Simulation summary

formula & case & method & result \\
\hline
SiO2 cluster model Si(OH)3-OSi(OH)3 in the intermediate state of its Si–O bond-breaking reaction with NH3 in water & 3 further explicit waters, etchant at 1 mol/L, associative path; at this point: adduct & ωB97M-V/SMD//B3LYP-D4 & Wiberg bond index (WBI) for the Si-O bond to the departing group 0.59; central Si atomic charge (IAO) 1.86 e; IAO charge q(O) of the leaving atom -1.04 e; WBI(Si–N, new bond) 0.41 \\
second transition state in the aqueous cleavage of the Si-O bond of Si(OSi(OH)3)F2-OSi(OH)3 (a cluster model of SiO2) by water & 3 further explicit waters, in pure water, associative path; at this point: H transfer & ωB97M-V/SMD//B3LYP-D4 & Wiberg bond index (WBI) for the Si-O bond to the departing group 0.68; central Si atomic charge (IAO) 1.98 e; IAO charge q(O) of the leaving atom -1.03 e \\
transition state 2 of the aqueous-phase Si(OH)F2-OSiH3 + H3PO4 reaction (Si–O scission, cluster model of SiO2) & 3 further explicit waters, etchant at 1 mol/L, associative path; at this point: H transfer & ωB97M-V/SMD//B3LYP-D4 & Wiberg bond index (WBI) for the Si-O bond to the departing group 0.45; central Si atomic charge (IAO) 1.98 e; IAO charge q(O) of the leaving atom -0.89 e \\
third intermediate in the aqueous cleavage of the Si-O bond of SiF3-OB(OH)3⁻ (a cluster model of borosilicate glass) by acid hydrolysis with H3O⁺ & 3 further explicit waters, etchant at 1 mol/L, associative path; at this point: adduct & ωB97M-V/SMD//B3LYP-D4 & Wiberg bond index (WBI) for the Si-O bond to the departing group 0.41; central Si atomic charge (IAO) 2.02 e; IAO charge q(O) of the leaving atom -0.73 e \\